Simulation summary

orthorhombic ordered RhSi0.5Ge0.5 [No. 26], (3,3) superlattice by DFT (PBEsol) => N(E) within ~0.4 eV of EF 0.369 states/eV per atom
trigonal ordered Ta0.5Nb0.5SiC2 [No. 156], (2,2) superlattice by DFT (PBEsol) => N(E) within ~0.4 eV of EF 0.368 states/eV per atom
rhombohedral BiAlO3 [No. 160] by DFT (PBEsol) => formation energy -2.20 eV atom⁻¹
orthorhombic ordered Ta1.5Nb1.5CN2 [No. 25], (2,2) superlattice by PET-OMat-S (machine-learned potential) => V/N 11.2 Å³/atom